hybrid DFT (HSE06) predicts that Co_Mg in Mg2 Na14 Te9 (P-3) has a charge-state transition level (-/0) referenced to the VBM of 2.68 eV and a charge-state transition level (-/0) under the CBM of 0.35 eV.

DFT (r2SCAN) predicts that a (001) slab of As4 Be1 Ge2 Zn1 (I-4) (outermost layer a half layer of ZnGe, subsurface 2 As) has an average surface energy of 1.00 J/m2, an onset of empty surface states below the bulk CB edge of 0.52 eV and an isotropic part of the mean tensile surface stress of 1.5 N/m.

DFT (r2SCAN) gives the (01-15) surface of TmFe2O4 (R-3m) (ending in Fe over O, O and Tm) a work function φ of 3.79 eV.

r2SCAN with HSE06 band edges gives Vac_O in θ-Al2O3 (C2/m) (4i site at (0.16, 0, 0.61), under the growth conditions most favorable for the defect) (remark: further charges may be stable) a defect formation energy at mid-gap of 1.23 eV.

DFT (r2SCAN) predicts that γ′-Ni3Al (Pm-3m) has a saturation magnetisation μ_0M_s of 0.24 T and a spin polarization at the Fermi level of -60 %. Experiment gives Ni3Al (Pm-3m) a saturation moment per atom of 0.0575 μB (L12).

hybrid DFT (HSE06) predicts that the (100) surface of C4H3KN2O4 (C2/c) (ending in OH over O, from the bulk band edges) has an ionization energy of 6.73 eV.

DFT (r2SCAN) gives a dilute solid solution of platinum in AlB2-type YSi2 (remark: it replaces Si) an E_sol at the solubility limit of -0.75 eV, a volume change of -0.4 Å³ per solute atom and a strongest impurity–vacancy binding energy (vacancy on a neighbouring site) of -1.32 eV.

DFT (r2SCAN) predicts that a (20-1) slab of ordered CuGaTe0.5S1.5 (C2) (outermost layer S, subsurface Ga, from the bulk band edges) has a CBM depth below vacuum of 4.26 eV.

hybrid DFT (HSE06) gives a (110) slab of ordered Mg0.25Hg0.75Se (P-43m) (outermost layer Hg2Se2, subsurface MgHgSe2, from the bulk band edges) a CBM depth below vacuum of 5.37 eV.

r2SCAN with HSE06 band edges gives Vac_O in Cs1 Na1 O3 Ti1 (Cmcm) (at (0.29, 0, 0) on a 8e lattice site) (remark: further charges may be stable) a zero-phonon energy for hole capture at a centre of charge +1 of 3.05 eV, a structural relaxation energy after a defect of charge +1 captures a hole of 1.36 eV, an average vibrational quantum for hole capture by a center of charge +1 of 50 meV, a HR factor S, lower limit (h⁺ capture, charge state +1) of 27.2, a classical hole capture barrier (q = +1) of 0.52 eV and a luminescence peak if a centre of charge +1 captures a hole radiatively of 1.69 eV.

DFT (r2SCAN) gives a (010) slab of B-type Y2O3 (outermost layer Y2O3, subsurface Y2O3) a calculated surface band gap of 3.48 eV.

DFT (r2SCAN) predicts that a dilute Al solute in AlB2-type HfB2 (P6/mmm) (remark: it replaces Hf; with a chemical potential of -3.21 eV for the replaced atom) has a dissolution energy from the elemental solute of 0.38 eV.

r2SCAN+rVV10 predicts that Mn2PS6 (P-31m) has a calculated Eg (monolayer) of 0.34 eV and a calculated lowest spin-allowed direct gap of the isolated layer of 0.58 eV.

DFT (r2SCAN) predicts that Cu2WO4 (P-1) has a nearest-neighbour W–O distance of 1.74 Å and a nearest-neighbour Cu–O distance of 1.84 Å.

DFT (r2SCAN) predicts that a random alloy of Cr0.75Fe2.25C (Pnma) has a mixing enthalpy ΔH_mix of 26.9 meV atom⁻¹, a regular-solution interaction parameter of 0.191 eV per shared site, a spin magnetisation per atom of 1.20 μ_B/atom, a volumetric mass density of 7.51 g/cm³ and a (V − V_Vegard)/V_Vegard of 1.2 %.

hybrid DFT (HSE06) predicts that a (100) slab of ordered BeGeAs1.5P0.5 (C2) (outermost layer a half layer of As, subsurface BeGe, from the bulk band edges) has a CBM depth below vacuum of 4.23 eV.

DFT (r2SCAN) predicts that a dilute Sb solute in Pt (Fm-3m) (remark: it replaces Pt) has a dissolution energy from the elemental solute of -0.67 eV, an E_sol at the solubility limit of 0.38 eV, a volume change of 4.4 Å³ per solute atom and a strongest impurity–vacancy binding energy (vacancy on a neighbouring site) of 0.33 eV.

r2SCAN with HSE06 band edges predicts that Vac_Sr in Hf1 O3 Sr1 (Pnma) has a ZPL (e⁻ capture at q = -1) of 4.77 eV, a relaxation energy for electron capture in charge state -1 of 1.28 eV, an average phonon energy for electron capture in charge state -1 of 49 meV, a lower bound on the HR factor for electron capture at charge -1 of 26.3, a classical electron capture barrier for charge state -1 of 2.38 eV and an emission peak energy for radiative electron capture in charge state -1 of 3.49 eV.

DFT (r2SCAN) gives the (10-12) surface of Sc2Ni3Si (P63/mmc) (ending in Sc over 2 Ni, Sc and Ni) a surface energy per unit area of 1.87 J/m2.

r2SCAN+rVV10 with HSE06 band edges predicts that interstitial H in SrCa2Se3 (P-3m1) (in the growth that favours it most) has a defect formation energy at mid-gap of 2.09 eV.

r2SCAN+rVV10 predicts that a (100) slab of As1 Bi1 Te3 (P21/m) (outermost layer Te, subsurface AsTe) has a height of occupied surface states above the valence-band maximum (VBM) of 0.14 eV and a half the trace of the surface stress tensor (tensile positive) of -0.2 N/m.

r2SCAN with HSE06 band edges gives Cl_S in Mg2 S3 Sr1 (P-3m1) (site multiplicity 1, Wyckoff letter b, coordinates 0, 0, 0.5) a charge-state transition level (0/+) referenced to the VBM of 3.50 eV and a charge-state transition level (0/+) under the CBM of 0.03 eV.

r2SCAN with HSE06 band edges gives F_O in Ba3 Nb2 O18 P4 (P-1) (2i Wyckoff site with reduced coordinates (0.23, 0.57, 0.6)) a zero-phonon energy for hole capture at a centre of charge 0 of 3.47 eV, a structural relaxation energy after a defect of charge 0 captures a hole of 1.13 eV, an average vibrational quantum for hole capture by a center of charge 0 of 96 meV, a HR factor S, lower limit (h⁺ capture, charge state 0) of 11.8, a classical hole capture barrier (q = 0) of 1.21 eV and a luminescence peak if a centre of charge 0 captures a hole radiatively of 2.34 eV.

r2SCAN+rVV10 with HSE06 band edges gives H vacancy in Be(H2PO2)2 (P41212) (site 8b at 0.01 0.16 0.19) a charge-state transition level (-/+) referenced to the VBM of 4.00 eV and a charge-state transition level (-/+) under the CBM of 3.52 eV.

r2SCAN+rVV10 gives Br1 Rh1 Te1 (P3m1) a nearest-neighbour Rh–Te distance of 2.57 Å and a nearest-neighbour Rh–Br distance of 2.66 Å.

r2SCAN with HSE06 band edges gives C_P in As1 Ge1 P1 Zn1 (Cc) (under the most favorable growth conditions for the defect) a defect formation energy at mid-gap of 1.72 eV.

DFT (r2SCAN) predicts that a (001) slab of Ba6 Ga2 O1 (P21/c) (outermost layer a half layer of O, subsurface 2 Ba) has a surface energy per unit area of 0.43 J/m2.

PBE0 gives a C_N-Mg_Si pair in β-Si3N4 (P63/m) (remark: C_N–Mg_Si can rearrange into a lower defect) a binding energy for (C_N-Mg_Si)[+] formed from C_N[+] + Mg_Si[0] (> 0 is attractive) of 1.15 eV, a binding energy for (C_N-Mg_Si)[0] formed from C_N[+] + Mg_Si[-] (> 0 is attractive) of 1.06 eV, a binding energy for (C_N-Mg_Si)[-] formed from C_N[0] + Mg_Si[-] (> 0 is attractive) of 0.59 eV, a binding energy for (C_N-Mg_Si)[2-] formed from C_N[0] + Mg_Si[2-] (> 0 is attractive) of -0.72 eV and a binding energy for (C_N-Mg_Si)[3-] formed from C_N[-] + Mg_Si[2-] (> 0 is attractive) of -2.06 eV.

r2SCAN with HSE06 band edges gives H_i in As1 P1 Si1 Zn1 (Cc) a charge-state transition level (-/+) referenced to the VBM of 1.02 eV and a charge-state transition level (-/+) under the CBM of 0.79 eV.

r2SCAN+rVV10 with HSE06 band edges predicts that H_i in Mo2 O8 Zr1 (C2/m) (remark: further charges may be stable) has a charge-state transition level (0/+) referenced to the VBM of 3.13 eV and a charge-state transition level (0/+) under the CBM of 1.16 eV.

hybrid DFT (HSE06) predicts that a configurationally random alloy of Ca0.754Mg0.246O (Fm-3m) has a calculated Eg of 5.68 eV.

hybrid DFT (HSE06) predicts that P on Al's site in In7AlP8 (F-43m) has a charge-state transition level (+/2+) referenced to the VBM of 0.86 eV, a charge-state transition level (+/2+) under the CBM of 0.84 eV, a charge-state transition level (0/+) referenced to the VBM of 1.04 eV and a charge-state transition level (0/+) under the CBM of 0.66 eV.